crystal	system	functional	remark	avg. ICOHP (Al–Al back bonds, intact), before modification, surface Al binding 1 added Cl [eV]	mean ICOHP of the intact Al–Al back bonds after modification, for surface Al bonded to 1 added Cl [eV]
Cl-covered Al(111) at a coverage of 10.9 Cl atoms/nm², starting from the clean surface	0.83 nm² cell	r²SCAN+rVV10	a rebuilt layer, which a real surface needn't reach; from a provisional projection	-1.93	-2.01